DFT results

According to r2SCAN+U, sodium nickel trifluoride (Pm-3m) has a density of 3.77 g/cm3 and an energy above the lowest-energy combination of other phases of 69 meV atom⁻¹.
According to PBE, YRe₄B₄ (P4₂/n) has a density of 12.49 g/cm3, a cohesive energy (E_coh) of 7.10 eV atom⁻¹ and a DOS at the Fermi level of 0.43 per eV per atom.
At the r2SCAN level, rhombohedral Th₂Co₇ shows a density of 10.97 g/cm3, an energy above the lowest-energy combination of other phases of 53 meV atom⁻¹, a cohesive energy (E_coh) of 5.03 eV atom⁻¹ and a DOS at the Fermi level of 1.00 per eV per atom.
At the r2SCAN level, K2RuO4 (P-3m1) shows a density of 3.14 g/cm3 and a cohesive energy (E_coh) of 4.22 eV atom⁻¹.
According to r2SCAN, LaCuTc₂O₆ (R32) has a density of 7.04 g/cm3, an energy above the lowest-energy combination of other phases of 124 meV atom⁻¹ and a cohesive energy (E_coh) of 5.68 eV atom⁻¹.
According to r2SCAN+U, Fe(SO4)F (C2/c) has a density of 3.30 g/cm3 and an energy above the lowest-energy combination of other phases of -5 meV atom⁻¹.
At the rev-vdW-DF2 level, Ge₂H₆ICl (Cm) shows a density of 2.86 g/cm3.
At the r2SCAN level, K₅PdSb₂ (R-3m) shows a density of 3.14 g/cm3, an energy above the lowest-energy combination of other phases of 40 meV atom⁻¹, a cohesive energy (E_coh) of 2.18 eV atom⁻¹ and a DOS at the Fermi level of 0.25 per eV per atom.
At the r2SCAN level, GdMg₆Pt₃ (P6₃/m) shows a density of 7.26 g/cm3, an energy above the lowest-energy combination of other phases of 26 meV atom⁻¹, a cohesive energy (E_coh) of 3.87 eV atom⁻¹ and a DOS at the Fermi level of 0.33 per eV per atom.
According to PBE, NaFeCrF₆ (P1) has a density of 3.42 g/cm3, an energy above the lowest-energy combination of other phases of 33 meV atom⁻¹, a cohesive energy (E_coh) of 4.33 eV atom⁻¹ and a DOS at the Fermi level of 0.16 per eV per atom.
According to r2SCAN, Ra₂FeMoO₆ (Fm-3m) has a density of 8.48 g/cm3, a cohesive energy (E_coh) of 5.50 eV atom⁻¹ and a DOS at the Fermi level of 0.19 per eV per atom.
At the r2SCAN+rVV10 level, Cs₂Hg₃I₈ (Cm) shows a density of 5.39 g/cm3, an energy above the lowest-energy combination of other phases of -2 meV atom⁻¹ and a cohesive energy (E_coh) of 1.99 eV atom⁻¹. Measurements on it find a density of 5.14 g/cm³ (single crystal).